Simulation summary

Task: estimate the GGA-PBEsol result for tetragonal Ti₅Ru [P4/mmm].
Answer: average DOS within approximately ±0.2 eV of the Fermi level 1.363 states/eV per atom, Hill shear modulus 61.19 GPa, polycrystalline Young's modulus (Hill) 160.0 GPa, C11 257.5 GPa, C12 77.98 GPa and C13 106.4 GPa